First-principles data

| Compound | Space group | Case | Theory | Remark | net magnetic moment μ [Bohr magnetons per atom] |
|---|---|---|---|---|---|
| MnO4Pt | Cmmm, orthorhombic | - | r2SCAN | - | 0.5 |
| CoS6Sr2W | Fm-3m, cubic | at 2 GPa | LDA | - | 0.1 |
| CeF6Tl3 | Fm-3m, cubic | at 2 GPa | PBEsol | - | 0.1 |
| K2CoTiO4 | Pmm2 | at 4 GPa | PBEsol | doubtful | 0.0 |